DFT results

TaMoS2Se2 (Pm) / PBE+D3(BJ) / mean Ta-site bond distance (CN = 6) 2.526 Å
TaPtS4 (P2/m, No. 10) / PBE+D3(BJ) / mean Ta-site bond distance (CN = 6) 2.464 Å